Compound & Symmetry & Method & Result \\
\hline
Cs3RbBr4 & Cmmm & r2SCAN+rVV10 & electric field gradient (EFG) Vzz at rubidium nuclei 0.48 ×10²¹ V/m²; electric field gradient asymmetry η at the rubidium nucleus 0.75; magnitude of the Rb quadrupole coupling constant 1.53 MHz; highest pure quadrupole resonance frequency of rubidium 0.836 MHz \\
Hf₃NbZn₄ & P4/mmm & DFT-r2SCAN & electric field gradient (EFG) Vzz at niobium nuclei -0.88 ×10²¹ V/m²; electric field gradient asymmetry η at the niobium nucleus 0.00; magnitude of the Nb quadrupole coupling constant 6.81 MHz; highest pure quadrupole resonance frequency of niobium 1.13 MHz \\
RbNpO₂(NO₃)₃ & R-3c & r2SCAN+U & electric field gradient (EFG) Vzz at rubidium nuclei -3.29 ×10²¹ V/m²; electric field gradient asymmetry η at the rubidium nucleus 0.04; magnitude of the Rb quadrupole coupling constant 10.6 MHz; highest pure quadrupole resonance frequency of rubidium 5.31 MHz; electric field gradient (EFG) Vzz at nitrogen nuclei 0.77 ×10²¹ V/m²; electric field gradient asymmetry η at the nitrogen nucleus 0.48 \\
CaBi2F12 & P-1 & r2SCAN+rVV10 & electric field gradient (EFG) Vzz at calcium nuclei 1.35 ×10²¹ V/m²; electric field gradient asymmetry η at the calcium nucleus 0.66; magnitude of the Ca quadrupole coupling constant 1.34 MHz; highest pure quadrupole resonance frequency of calcium 0.273 MHz; electric field gradient (EFG) Vzz at bismuth nuclei 11.1 ×10²¹ V/m²; electric field gradient asymmetry η at the bismuth nucleus 0.20 \\
CoNiRhPt & I-4m2 & DFT-r2SCAN & electric field gradient (EFG) Vzz at cobalt nuclei 2.45 ×10²¹ V/m²; electric field gradient asymmetry η at the cobalt nucleus 0.00; magnitude of the Co quadrupole coupling constant 24.9 MHz; highest pure quadrupole resonance frequency of cobalt 5.34 MHz; electric field gradient (EFG) Vzz at nickel nuclei 0.85 ×10²¹ V/m²; electric field gradient asymmetry η at the nickel nucleus 0.00 \\
Ba₂Pd & I4₁/amd & DFT-r2SCAN & electric field gradient (EFG) Vzz at barium nuclei 6.26 ×10²¹ V/m²; electric field gradient asymmetry η at the barium nucleus 0.97; magnitude of the Ba quadrupole coupling constant 35.7 MHz; highest pure quadrupole resonance frequency of barium 20.5 MHz; electric field gradient (EFG) Vzz at palladium nuclei 0.48 ×10²¹ V/m²; electric field gradient asymmetry η at the palladium nucleus 0.00 \\
Ba₂AgHfSe₅ & Cmc2₁ & r2SCAN+rVV10 & electric field gradient (EFG) Vzz at silver nuclei -6.55 ×10²¹ V/m²; electric field gradient asymmetry η at the silver nucleus 0.50; electric field gradient (EFG) Vzz at hafnium nuclei -12.7 ×10²¹ V/m²; electric field gradient asymmetry η at the hafnium nucleus 0.45; magnitude of the Hf quadrupole coupling constant 1034 MHz; highest pure quadrupole resonance frequency of hafnium 217 MHz \\
In₅Te & Cmmm & DFT-r2SCAN & electric field gradient (EFG) Vzz at tellurium nuclei -10.3 ×10²¹ V/m²; electric field gradient asymmetry η at the tellurium nucleus 0.85 \\